Relaxed structures from a DFT study of TiBr4 adsorbed on Si-terminated C54-TiSi2(111) precovered with 3.7 N(CH3)2 per nm²

They can include metastable forms and reference structures, such as a clean host or a free molecule. Learned potentials proposed many of the starting structures, and made any amorphous part.

A slab (Br4C10H30N5Si48Ti25, net moment 0.4 μB), relaxed in rev-vdW-DF2 with the first 30 atoms held:
122
Lattice="11.8869 0 0 -3.2621 11.4608 0 0 0 27.5" pbc="T T F"
Si 0.07 2.651 6
Si 6.014 2.651 6
Si 2.945 6.471 6
Si 8.889 6.471 6
Si -0.123 10.292 6
Si 5.82 10.292 6
Si 3.042 1.896 6.934
Si 8.986 1.896 6.934
Si -0.026 5.716 6.934
Si 5.917 5.716 6.934
Si 2.849 9.536 6.934
Si 8.792 9.536 6.934
Ti 5.072 0.384 7.256
Ti 11.016 0.384 7.256
Ti 2.004 4.204 7.256
Ti 7.947 4.204 7.256
Ti -1.065 8.024 7.256
Ti 4.879 8.024 7.256
Ti -0.968 3.448 8.19
Ti 4.975 3.448 8.19
Ti 1.907 7.269 8.19
Ti 7.85 7.269 8.19
Ti -1.162 11.089 8.19
Ti 4.782 11.089 8.19
Si 1.062 1.936 8.512
Si 7.005 1.936 8.512
Si 3.937 5.757 8.512
Si 9.88 5.757 8.512
Si 0.868 9.577 8.512
Si 6.812 9.577 8.512
Si 4 1.212 9.449
Si 6.856 5.024 9.444
Si 3.796 8.838 9.445
Si 9.93 1.201 9.452
Si 0.916 5.014 9.452
Si -2.15 8.85 9.454
Si 2.924 3.457 9.742
Si 8.868 3.455 9.719
Si -0.142 7.265 9.704
Si 5.797 7.279 9.741
Si 2.735 11.093 9.71
Si 8.663 11.1 9.736
Si -0.225 10.339 10.535
Si -0.045 2.728 10.583
Si 5.907 2.702 10.586
Si 2.842 6.544 10.566
Si 8.765 6.513 10.574
Si 5.701 10.367 10.566
Ti 1.997 1.173 11.125
Ti 7.939 1.199 11.133
Ti -1.078 5.034 11.147
Ti 4.866 5.002 11.119
Ti 1.801 8.826 11.093
Ti 7.727 8.805 11.107
Ti 4.988 0.414 11.875
Ti 7.823 4.192 11.892
Ti -1.157 8.029 11.871
Ti 10.908 0.387 12.003
Ti 1.919 4.19 12.009
Ti 4.77 8.023 12.002
Si -2.258 10.311 12.15
Si 4.002 2.699 12.193
Si 9.884 2.759 12.23
Si 6.845 6.507 12.202
Si 0.879 6.561 12.185
Si 3.738 10.395 12.205
Si 0.327 2.353 12.939
Si 3.192 6.174 12.921
Si 6.058 9.994 12.911
Si 0.052 10.227 12.898
Si 9.129 6.303 13.111
Si 6.281 2.488 13.187
N 1.177 3.433 14.112
N 3.938 7.315 14.107
N 6.909 11.05 14.096
H 2.291 8.66 14.211
H 8.577 0.974 14.318
H -0.426 4.814 14.32
H 8.349 9.511 14.438
H 2.648 1.929 14.465
H 5.455 5.892 14.539
H -0.645 7.406 14.631
N 9.344 6.498 14.838
C 9.375 0.52 14.916
H 4.802 0.756 14.889
N 6.341 2.192 14.908
C 0.375 4.369 14.923
C 3.068 8.238 14.861
C 2.178 2.775 14.985
C 4.912 6.707 15.037
C 7.892 10.361 14.964
H 7.975 3.476 15.208
H 10.029 1.315 15.311
H 2.966 3.499 15.257
H 1.026 5.177 15.3
H 3.672 9.069 15.265
H 8.69 11.064 15.254
H 7.496 5.662 15.367
C -1.43 7.254 15.392
H 5.638 7.469 15.365
C 5.49 1.242 15.597
H 2.584 7.713 15.706
C 7.239 2.906 15.795
H -0.073 3.846 15.788
C 8.338 6.185 15.834
H -1.749 8.249 15.754
H 5.662 11.448 15.775
H 1.697 2.402 15.905
H 4.396 6.301 15.928
H 7.397 9.99 15.881
H 6.09 0.446 16.084
H -0.984 6.717 16.251
H 7.962 7.104 16.325
H 4.888 1.732 16.386
H 7.786 2.205 16.453
H 6.69 3.61 16.452
H 8.757 5.537 16.628
Br -0.502 10.719 16.758
Br -0.155 1.44 18.056
Ti -2.031 11.033 18.551
Br 8.517 9.09 18.722
Br -0.843 11.415 20.539

A slab (Br4C10H30N5Si48Ti25), relaxed in rev-vdW-DF2 with the first 30 atoms held:
122
Lattice="11.8869 0 0 -3.2621 11.4608 0 0 0 27.5" pbc="T T F"
Si 0.07 2.651 6
Si 6.014 2.651 6
Si 2.945 6.471 6
Si 8.889 6.471 6
Si -0.123 10.292 6
Si 5.82 10.292 6
Si 3.042 1.896 6.934
Si 8.986 1.896 6.934
Si -0.026 5.716 6.934
Si 5.917 5.716 6.934
Si 2.849 9.536 6.934
Si 8.792 9.536 6.934
Ti 5.072 0.384 7.256
Ti 11.016 0.384 7.256
Ti 2.004 4.204 7.256
Ti 7.947 4.204 7.256
Ti -1.065 8.024 7.256
Ti 4.879 8.024 7.256
Ti -0.968 3.448 8.19
Ti 4.975 3.448 8.19
Ti 1.907 7.269 8.19
Ti 7.85 7.269 8.19
Ti -1.162 11.089 8.19
Ti 4.782 11.089 8.19
Si 1.062 1.936 8.512
Si 7.005 1.936 8.512
Si 3.937 5.757 8.512
Si 9.88 5.757 8.512
Si 0.868 9.577 8.512
Si 6.812 9.577 8.512
Si 3.983 1.21 9.432
Si 9.948 1.215 9.414
Si 3.779 8.859 9.442
Si 0.924 5.044 9.451
Si 6.889 5.036 9.452
Si -2.175 8.81 9.452
Si 8.853 3.478 9.716
Si -0.149 7.255 9.745
Si 5.803 7.279 9.731
Si 2.714 11.125 9.725
Si 8.656 11.077 9.663
Si 2.911 3.468 9.752
Si -0.314 10.271 10.415
Si -0.026 2.733 10.516
Si 2.895 6.631 10.606
Si 5.672 10.306 10.553
Si 5.98 2.667 10.839
Si 8.846 6.532 10.774
Ti 1.964 1.097 11.047
Ti 7.993 1.137 11.03
Ti 4.883 5.01 11.095
Ti 7.684 8.845 11.1
Ti 1.75 8.868 11.087
Ti -1.03 4.992 11.241
Ti 10.861 0.361 11.803
Ti 5.012 0.401 12.011
Ti 7.872 4.255 11.997
Ti -1.137 8.019 11.983
Ti 4.791 8.098 11.954
Si 3.863 2.626 12.096
Si 9.855 2.662 12.099
Ti 1.874 4.167 12.079
Si 6.793 6.573 12.073
Si -2.351 10.319 12.141
Si 0.968 6.562 12.162
Si 3.772 10.401 12.174
Si -0.067 10.315 12.698
Si 0.313 2.281 12.826
Si 3.506 5.98 12.931
Si 6.003 10.284 13.136
Si 5.465 3.941 13.383
Si -1.352 5.689 13.735
H 7.34 1.627 13.819
H 8.224 7.7 13.937
N 7.243 3.746 14.024
N 3.947 7.34 14.021
H 2.076 8.343 13.992
N -1.555 7.472 14.184
C 7.593 2.405 14.55
H 10.87 2.964 14.635
H 5.79 6.473 14.56
C 9.02 7.985 14.637
Br 5.113 0.221 14.713
Ti 3.76 2.343 14.68
H 8.678 2.365 14.72
C 2.848 8.039 14.708
H 9.063 9.082 14.671
H 8.211 10.972 14.684
H 7.52 5.732 14.754
H -0.2 9.028 14.756
Br 2.246 4.438 14.87
N 6.164 10.519 14.877
C 4.994 7.059 15.025
C 7.461 4.708 15.139
H 0.376 7.371 15.083
C -0.506 8.02 15.084
H 3.235 8.932 15.209
Br 1.756 1.027 15.349
N -1.235 4.955 15.322
H 4.115 10.509 15.349
H 5.43 8.008 15.374
C 7.413 11 15.437
H 7.065 2.209 15.497
H 2.408 7.378 15.477
C -0.994 3.539 15.567
H 8.419 4.475 15.613
H 8.755 7.622 15.649
H 10.586 0.588 15.781
C 5.083 10.652 15.834
H 6.662 4.626 15.895
H 4.58 6.495 15.881
H -0.016 3.372 16.05
H -0.872 8.121 16.116
H 10.113 3.131 16.237
H 8.339 0.205 16.279
H 7.723 10.392 16.31
C -1.332 5.617 16.624
H -1.868 6.564 16.575
H 5.183 9.931 16.67
Br 4.745 2.986 16.858
H -0.334 5.789 17.067
H 9.996 4.965 17.317

A slab (Br4C10H30N5Si48Ti25, net moment 0.4 μB), relaxed in rev-vdW-DF2 with the first 30 atoms held:
122
Lattice="11.8869 0 0 -3.2621 11.4608 0 0 0 27.5" pbc="T T F"
Si 0.07 2.651 6
Si 6.014 2.651 6
Si 2.945 6.471 6
Si 8.889 6.471 6
Si -0.123 10.292 6
Si 5.82 10.292 6
Si 3.042 1.896 6.934
Si 8.986 1.896 6.934
Si -0.026 5.716 6.934
Si 5.917 5.716 6.934
Si 2.849 9.536 6.934
Si 8.792 9.536 6.934
Ti 5.072 0.384 7.256
Ti 11.016 0.384 7.256
Ti 2.004 4.204 7.256
Ti 7.947 4.204 7.256
Ti -1.065 8.024 7.256
Ti 4.879 8.024 7.256
Ti -0.968 3.448 8.19
Ti 4.975 3.448 8.19
Ti 1.907 7.269 8.19
Ti 7.85 7.269 8.19
Ti -1.162 11.089 8.19
Ti 4.782 11.089 8.19
Si 1.062 1.936 8.512
Si 7.005 1.936 8.512
Si 3.937 5.757 8.512
Si 9.88 5.757 8.512
Si 0.868 9.577 8.512
Si 6.812 9.577 8.512
Si 3.998 1.212 9.45
Si 6.857 5.024 9.443
Si 3.797 8.838 9.445
Si 9.93 1.199 9.452
Si 0.916 5.015 9.452
Si -2.15 8.849 9.455
Si 2.924 3.458 9.743
Si 8.868 3.455 9.718
Si -0.142 7.264 9.704
Si 5.798 7.278 9.739
Si 2.736 11.094 9.71
Si 8.663 11.1 9.739
Si -0.227 10.341 10.535
Si -0.046 2.728 10.579
Si 5.906 2.7 10.585
Si 2.845 6.548 10.569
Si 8.765 6.513 10.573
Si 5.702 10.366 10.569
Ti 1.995 1.174 11.127
Ti 7.94 1.199 11.132
Ti -1.079 5.033 11.148
Ti 4.868 5 11.114
Ti 1.799 8.829 11.089
Ti 7.727 8.805 11.112
Ti 4.99 0.415 11.875
Ti 7.822 4.194 11.889
Ti -1.154 8.027 11.873
Ti 10.91 0.387 12.008
Ti 1.919 4.186 12.013
Ti 4.77 8.025 11.997
Si 3.999 2.697 12.195
Si 9.88 2.757 12.229
Si 6.84 6.506 12.2
Si 0.883 6.558 12.182
Si -2.256 10.311 12.154
Si 3.743 10.399 12.203
Si 0.319 2.361 12.935
Si 3.207 6.154 12.917
Si 6.063 9.997 12.92
Si 0.058 10.224 12.898
Si 9.122 6.304 13.109
Si 6.279 2.496 13.185
N 1.163 3.429 14.123
N 3.931 7.337 14.069
H 2.25 8.644 14.115
N 6.913 11.047 14.119
H 8.583 0.977 14.331
H -0.426 4.829 14.312
H 2.634 1.928 14.481
H 8.37 9.528 14.461
H 5.458 5.947 14.572
H -0.659 7.425 14.624
N 9.33 6.513 14.835
C 3.026 8.257 14.786
C 9.373 0.516 14.936
H 4.822 0.747 14.888
N 6.335 2.212 14.905
C 0.361 4.373 14.926
C 2.145 2.759 15.006
C 4.894 6.767 15.037
C 7.891 10.361 14.994
H 7.959 3.51 15.203
H 3.602 9.109 15.185
H 10.025 1.311 15.336
H 2.92 3.482 15.316
H 1.013 5.168 15.323
H 8.674 11.071 15.31
H 7.475 5.696 15.376
C -1.45 7.281 15.382
H 5.603 7.55 15.354
C 5.5 1.248 15.596
H 2.542 7.734 15.629
H -1.775 8.282 15.722
C 7.227 2.936 15.791
H -0.112 3.852 15.78
C 8.319 6.223 15.834
H 5.646 11.442 15.786
H 1.645 2.365 15.909
H 4.366 6.385 15.93
H 7.385 9.965 15.894
H 6.114 0.466 16.084
H -1.001 6.765 16.251
H 7.942 7.153 16.304
H 4.89 1.73 16.385
H 6.672 3.636 16.446
H 7.778 2.24 16.451
H 8.733 5.59 16.642
Br 0.364 10.022 16.898
Br 1.672 6.637 18.228
Br 3.993 9.764 18.188
Ti 1.768 8.996 18.516
Br 1.033 9.57 20.669

A slab (Br4C10H30N5Si48Ti25), relaxed in rev-vdW-DF2 with the first 30 atoms held:
122
Lattice="11.8869 0 0 -3.2621 11.4608 0 0 0 27.5" pbc="T T F"
Si 0.07 2.651 6
Si 6.014 2.651 6
Si 2.945 6.471 6
Si 8.889 6.471 6
Si -0.123 10.292 6
Si 5.82 10.292 6
Si 3.042 1.896 6.934
Si 8.986 1.896 6.934
Si -0.026 5.716 6.934
Si 5.917 5.716 6.934
Si 2.849 9.536 6.934
Si 8.792 9.536 6.934
Ti 5.072 0.384 7.256
Ti 11.016 0.384 7.256
Ti 2.004 4.204 7.256
Ti 7.947 4.204 7.256
Ti -1.065 8.024 7.256
Ti 4.879 8.024 7.256
Ti -0.968 3.448 8.19
Ti 4.975 3.448 8.19
Ti 1.907 7.269 8.19
Ti 7.85 7.269 8.19
Ti -1.162 11.089 8.19
Ti 4.782 11.089 8.19
Si 1.062 1.936 8.512
Si 7.005 1.936 8.512
Si 3.937 5.757 8.512
Si 9.88 5.757 8.512
Si 0.868 9.577 8.512
Si 6.812 9.577 8.512
Si 3.996 1.212 9.45
Si 9.924 1.202 9.443
Si 0.934 5.035 9.449
Si 6.886 5.037 9.457
Si -2.154 8.822 9.451
Si 3.778 8.844 9.456
Si 2.919 3.459 9.726
Si 8.866 3.46 9.705
Si 5.794 7.269 9.747
Si 2.726 11.094 9.713
Si 8.673 11.087 9.696
Si -0.145 7.283 9.756
Si -0.031 2.726 10.528
Si 5.892 2.698 10.544
Si -0.248 10.339 10.542
Si 5.669 10.333 10.512
Si 2.823 6.54 10.62
Si 8.814 6.53 10.706
Ti 1.987 1.169 11.086
Ti 7.939 1.167 11.109
Ti -1.043 4.988 11.112
Ti 4.864 5.014 11.132
Ti 1.769 8.846 11.14
Ti 7.714 8.847 11.082
Ti 4.945 0.411 11.886
Ti 10.951 0.374 11.897
Ti 7.905 4.247 11.907
Ti 1.878 4.194 11.967
Ti -1.223 7.968 12.001
Ti 4.759 8.008 12.028
Si 3.9 2.71 12.16
Si 9.901 2.694 12.156
Si 6.842 6.548 12.197
Si -2.139 10.348 12.153
Si 3.66 10.372 12.172
Si 0.986 6.559 12.272
Si 0.32 2.322 12.858
Si 6.252 2.549 12.893
Si 5.957 10.253 12.865
Si 0.136 10.05 13.012
Si 3.293 6.023 13.182
Si 8.814 5.778 13.788
H 7.895 8.591 13.919
N 1.088 3.327 14.114
N 9.657 7.402 14.055
H -0.645 4.518 14.307
H 2.681 1.959 14.432
H 5.486 4.824 14.486
H -0.347 6.593 14.643
C 8.772 8.478 14.57
H 2.236 8.991 14.59
H -2.567 9.432 14.581
H 8.766 3.14 14.655
N 0.533 10.226 14.719
Br 5.137 8.272 14.787
C 0.151 4.104 14.938
N 3.584 5.651 14.89
C 2.105 2.71 14.987
C -1.094 7.3 15.015
H -0.626 8.289 15.085
H -1.178 11.365 15.16
H 2.792 3.49 15.336
C 4.835 5.059 15.341
C 1.613 9.487 15.348
Br 11.18 0.51 15.44
H 0.68 4.921 15.442
N 8.651 5.124 15.395
Ti 5.923 10.616 15.486
C 8.509 3.686 15.574
H 1.871 6.64 15.598
H 8.427 8.283 15.597
H -0.313 3.459 15.707
C -0.322 10.907 15.672
Br 7.327 0.588 15.787
H 7.473 3.42 15.849
H 1.623 2.227 15.854
H 4.655 4.116 15.897
H 2.253 10.152 15.947
H 5.38 5.745 16.014
C 2.786 6.171 15.983
H -1.419 6.99 16.02
H 1.207 8.715 16.032
H 3.497 0.235 16.212
H 9.175 3.333 16.383
H -0.715 10.2 16.431
H 3.341 6.936 16.56
H 8.34 6.866 16.598
H 2.503 5.366 16.69
C 8.434 5.782 16.681
H 7.497 5.41 17.134
H 9.254 5.549 17.387
Br 6.343 9.533 17.621
